Compound, System, Theory, Remark, Result
NH2NH adsorbed on the (111) face of iridium with an existing adlayer of 1.9 EtCp/nm², 1.61 nm² cell, RPBE//rev-vdW-DF2, the same calculation in rev-vdW-DF2 missed its lab check on clean surfaces, formation energy with NH3(g) and H2(g) as reference states 1.86 eV
COH adsorbed on Al/Cu-terminated θ-CuAl2(101), -, RPBE//rev-vdW-DF2, the same calculation in rev-vdW-DF2 missed its lab check, "reaction energy to form it from the gases CH4, H2O and H2 3.33 eV"